## tetragonal ordered CsCl0.5Br0.5 (No. 99), ε_biax = -1.5% in the (001) plane, all other strains zero
PBE0@PBE results
computed Eg (direct): 6.427 eV

## Ga3P2N, sheet
HSE06@PBE results
computed Eg (direct): 2.166 eV